Computed values

compound & space group & case & functional & remark & result & experiment \\
\hline
CuAsSe & Pbcn, #60 & - & r2SCAN+rVV10 & - & formation energy -0.16 eV/atom & - \\
Ga5NiTaTi & P4/mmm, #123 & on the lattice of TiTaNiAl5 & HSE06 & doubtful & elastic constant C44 80.99 GPa; Poisson's ratio (Hill average) 0.260; longitudinal speed of sound in a polycrystal 5.099 km/s; transverse speed of sound in a polycrystal 2.903 km/s; elastic Debye temperature 387.3 K & - \\
Heusler TiCo2Sn & Fm-3m & +1.5% biaxial strain in the (110) plane & LDA & - & net magnetic moment 0.37 μB/atom & unstrained TiCo2Sn (full Heusler, Fm-3m): saturation moment per atom = 0.49 μB \\
NbScF8 & Amm2, #38 & - & evGW0@r2SCAN & - & computed band gap 8.82 eV & - \\